Simulation summary

We ran DD-RSH-CAM on Re_C in 4H-SiC [P6_3mc, #186] (Wyckoff 2a site, 4-fold coordinated by Si, mean neighbour distance 1.89 Å) and found that its distance from the Re atom to its nearest neighbour, Si (charge 0) is 2.18 Å, its displacement of the Re atom from the lattice site (charge 0) is 1.00 Å, its distance from the Re atom to its nearest neighbour, Si (charge -1) is 2.16 Å and its displacement of the Re atom from the lattice site (charge -1) is 1.04 Å.